Calculated properties

With r²SCAN, we obtain for YScGaN3 (P3m1, no. 156) (uniaxial strain ε = +0.5% along [1-100]) a strain energy per atom of 0.185 meV/atom and a uniaxial tensile stress (negative in compression) of 0.764 GPa.